Q: What does r2SCAN+rVV10 give for K5CsI6 (space group C2/m, #12)?
A: The EFG Vzz (Cs) is 0.51 ×10²¹ V/m², the Cs quadrupolar asymmetry parameter ηQ is 0.08, the Cs quadrupolar coupling magnitude is 0.042 MHz and the Cs NQR frequency ν_NQR (highest line) is 0.009 MHz.

Task: estimate the r2SCAN meta-GGA result for CeZr2GeO8 (space group I-42m).
Answer: avg. Bader vol. (Ce) 14.4 Å3, avg. Bader vol. (Zr) 10.2 Å3, avg. Bader vol. (Ge) 7.0 Å3 and avg. Bader vol. (O) 12.4 Å3

Task: estimate the HSE06 hybrid DFT result for RuHgTlCl6 (space group C2, #5).
Answer: max abs(m) in Ru atomic spheres 0.75 Bohr magnetons

Task: estimate the r2SCAN meta-GGA result for PtIr2V3 (space group Imma, #74).
Answer: mean atomic volume 14 Å3/atom

Q: What does r2SCAN+rVV10 give for C33H34BLiN2O6 (space group P1, #1)?
A: The EFG Vzz (Li) is -0.065 ×10²¹ V/m², the Li quadrupolar asymmetry parameter ηQ is 0.83, the Li quadrupolar coupling magnitude is 0.063 MHz, the Li NQR frequency ν_NQR (highest line) is 0.035 MHz, the EFG Vzz (B) is -1.36 ×10²¹ V/m² and the B quadrupolar asymmetry parameter ηQ is 0.34.

Q: What does r2SCAN meta-GGA give for Ta6YC3S6 (space group C2/m, #12)?
A: The average partial charge on yttrium by Bader partitioning is 2.02 e, the average partial charge on tantalum by Bader partitioning is 1.84 e, the average partial charge on carbon by Bader partitioning is -2.04 e and the average partial charge on sulfur by Bader partitioning is -1.16 e.

Q: What does r2SCAN+rVV10 give for IrKCl4 (space group C2/c, #15)?
A: The theoretical smallest direct gap is 2.40 eV and the theoretical band gap including spin-orbit coupling is 2.24 eV.

Task: estimate the r2SCAN meta-GGA result for spinel Fe2NiS4.
Answer: distance between the nearest nickel and sulfur atoms 2.15 Å and distance between the nearest iron and sulfur atoms 2.29 Å